DFT results

Crystal & System & Method & Remark & Minimum energy thermochemically required for the reaction at 0 K [eV] \\
\hline
the gas-phase dissociative ionization e⁻ + GaH2F → GaHF + H⁺ + 2 e⁻ & - & r2SCAN-D4//ωB97X-D3(BJ) & not checked against measurements & 16.81 \\
the gas-phase dissociative electron attachment e⁻ + SiI(OMe)3 → Si(OMe)3⁻ + I & - & ωB97M-V//ωB97X-D3(BJ) & not checked against measurements & 2.09 \\
gas-phase dissociative ionization e⁻ + WCp2H2 → WCpH2 + Cp⁺ + 2 e⁻ & - & ωB97M-V//ωB97X-D3(BJ) & not checked against measurements; a ground state's spin is unsure & 13.69 \\
gas-phase ion-pair formation e⁻ + SiF3(NMe2) → SiF3⁻ + NMe2⁺ + e⁻ & - & ωB97M-V//ωB97X-D3(BJ) & not checked against measurements; a ground state's spin is unsure; the ion is taken intact, though it has a lower isomer & 10.85 \\
dissociative electron ionisation of isolated W(CO)5(N2) (products: W(CO)4(N2), CO⁺, 2 e⁻) & - & r2SCAN-D4//ωB97X-D3(BJ) & not checked against measurements & 15.86 \\
gas-phase dissociative ionization e⁻ + AlMe(vinyl) → Al(vinyl) + CH3⁺ + 2 e⁻ & - & ωB97M-V//ωB97X-D3(BJ) & not checked against measurements & 11.48 \\
dissociative ionization of gaseous ZrBr3 into ZrBr2 + Br⁺ + 2 e⁻ by electron impact & - & PBE0-D3(BJ)//ωB97X-D3(BJ) & not checked against measurements & 16.29 \\
gas-phase dissociative ionization e⁻ + Ga(C5Me5) → Ga⁺ + C5Me5 + 2 e⁻ & - & ωB97M-V//ωB97X-D3(BJ) & not checked against measurements & 9.25 \\
dissociative electron capture by gaseous HOI to give OH + I⁻ & - & r2SCAN-D4//ωB97X-D3(BJ) & not checked against measurements & -1.07 \\
gas-phase dissociative electron attachment e⁻ + GeMe(CF3) → Ge(CF3)⁻ + CH3 & - & B2GP-PLYP-D3(BJ)//ωB97X-D3(BJ) & not checked against measurements & 1.06 \\
gas-phase dissociative ionization e⁻ + WOCl4(NHMe2) → WCl4(NHMe2)⁺ + O + 2 e⁻ & - & PBE0-D3(BJ)//ωB97X-D3(BJ) & not checked against measurements & 12.96 \\
the gas-phase dissociative electron attachment e⁻ + Zr(OMe)2 → Zr(OMe) + OCH3⁻ & - & ωB97M-V//ωB97X-D3(BJ) & not checked against measurements; a ground state's spin is unsure; spin-contaminated & 3.39 \\
gas-phase ion-pair dissociation e⁻ + MoSCl4 → MoSCl3⁺ + Cl⁻ + e⁻ & - & r2SCAN-D4//ωB97X-D3(BJ) & not checked against measurements & 6.89 \\
gas-phase dissociative electron attachment e⁻ + Ti(NH2)(NMe2) → Ti(NMe2)⁻ + NH2 & - & r2SCAN-D4//ωB97X-D3(BJ) & not checked against measurements; a structure keeps a stray imaginary mode & 3.53 \\
dissociative attachment process e + SnH(OH)3 → H + Sn(OH)3⁻ in the gas phase & - & r2SCAN-D4//ωB97X-D3(BJ) & not checked against measurements & 0.01 \\
dissociative electron capture by gaseous ReBr5 to give ReBr4 + Br⁻ & - & r2SCAN-D4//ωB97X-D3(BJ) & not checked against measurements & -1.05 \\
fragmentation of gaseous Hf(NH2)4 into Hf(NH2)3 and NH2⁻ upon electron capture & - & ωB97M-V//ωB97X-D3(BJ) & not checked against measurements & 3.95 \\
the gas-phase dissociative ionization e⁻ + ReOF → ReF + O⁺ + 2 e⁻ & - & PBE0-D3(BJ)//ωB97X-D3(BJ) & not checked against measurements; a ground state's spin is unsure & 20.45 \\
the gas-phase dissociative electron attachment e⁻ + B(O)H → BH + O⁻ & - & B2GP-PLYP-D3(BJ)//ωB97X-D3(BJ) & not checked against measurements & 8.26 \\
gas-phase dissociative ionization e⁻ + SnCl2(OMe) → SnCl(OMe)⁺ + Cl + 2 e⁻ & - & ωB97M-V//ωB97X-D3(BJ) & not checked against measurements & 11.08 \\
gas-phase dissociative electron attachment e⁻ + AsH(NMe2) → AsH⁻ + NMe2 & - & r2SCAN-D4//ωB97X-D3(BJ) & not checked against measurements & 1.17 \\
gas-phase dissociative ionization e⁻ + MgCp(NCO) → Mg(NCO) + Cp⁺ + 2 e⁻ & - & r2SCAN-D4//ωB97X-D3(BJ) & not checked against measurements & 11.64 \\
the gas-phase dissociative electron attachment e⁻ + Si(OtBu) → Si⁻ + OtBu & - & r2SCAN-D4//ωB97X-D3(BJ) & not checked against measurements & 2.93 \\
gas-phase dissociative ionization e⁻ + Ru(tBu-dad) → Ru⁺ + tBu-dad + 2 e⁻ & tBu-dad: 1,4-di-tert-butyl-1,4-diazabutadiene & r2SCAN-D4//ωB97X-D3(BJ) & not checked against measurements; a ground state's spin is unsure; an atom's spin-orbit lowering may be too small & 10.28 \\